At the r²SCAN+rVV10 with PBEsol's Born charges and ε∞ level, perovskite SrTiO₃ with 1 Al and 1 Nb both substituting for Ti per 8 formula units (lowest arrangement found, stress-free, space group Pm, pseudocubic axes a ≤ b ≤ c, single domain at 0 K and fixed strain) (remark: this method missed its lab check; functionals disagree over twofold along one direction; the cell is polar, so this may be a frozen ferroelectric's response; omits the quantum motion that keeps real SrTiO3 non-polar) shows a lowest principal static permittivity of 105, a middle principal static permittivity of 122 and a highest principal static permittivity of 327.